Calculated properties

compound & symmetry & system & functional & remark & result \\
\hline
W$_3$NbSe$_2$Te$_6$ & Pm & atomically thin sheet, thickness 1 layer & PBE+D3(BJ) & - & average nearest-neighbor distance ⟨d$_{NN}$⟩ 2.684 Å; thickness between the outermost atoms 10.74 Å; cell length a 3.405 Å; length of lattice vector b 6.259 Å \\
Mg$_3$Au & P$\bar{3}$c1 & (0001) face, film thickness 12.9 Å & DFT-PBE & - & average nearest-neighbor distance ⟨d$_{NN}$⟩ 2.776 Å; film thickness t from the outermost nuclear positions 11.35 Å; minimum nearest-neighbour distance 2.723 Å \\
ordered Ta$_{0.5}$Nb$_{0.5}$Fe$_2$Al & R$\bar{3}$m & (11$\bar{2}$0) face, film thickness 6.3 Å & DFT-PBE & doubtful & average nearest-neighbor distance ⟨d$_{NN}$⟩ 2.492 Å; film thickness t from the outermost nuclear positions 4.404 Å; minimum nearest-neighbour distance 2.437 Å \\
ordered SbSBr$_{0.5}$I$_{0.5}$ & Pmn2$_1$ & atomically thin sheet, layer count 2 & PBE+D3(BJ) & - & average nearest-neighbor distance ⟨d$_{NN}$⟩ 2.671 Å; thickness between the outermost atoms 15.28 Å; mean interlayer d-spacing 8.340 Å \\
ThCr2Si2-type BaRh$_2$As$_2$ & - & (101) face, film thickness 11.5 Å & DFT-PBEsol & - & average nearest-neighbor distance ⟨d$_{NN}$⟩ 2.568 Å; film thickness t from the outermost nuclear positions 10.51 Å; minimum nearest-neighbour distance 2.348 Å \\
KAg$_2$AsO$_4$ & I$\bar{4}$2m & (100) face, film thickness 8.8 Å & DFT-r2SCAN & - & average nearest-neighbor distance ⟨d$_{NN}$⟩ 1.966 Å; film thickness t from the outermost nuclear positions 7.744 Å; minimum nearest-neighbour distance 1.690 Å \\
Zn5S4Te & I-4m2 & (100) surface, 5.8 Å film & DFT (LDA) & - & average nearest-neighbor distance ⟨d$_{NN}$⟩ 2.287 Å; film thickness t from the outermost nuclear positions 4.624 Å; minimum nearest-neighbour distance 2.245 Å \\
TiO$_2$ (anatase) & - & (110) face, film thickness 5.4 Å & DFT-PBE & - & average nearest-neighbor distance ⟨d$_{NN}$⟩ 1.824 Å; film thickness t from the outermost nuclear positions 4.398 Å; minimum nearest-neighbour distance 1.796 Å \\